DFT-r2SCAN predicts that tetragonal VCr2 (I4/mmm) has a density of states at the Fermi level of 0.65 per eV per atom.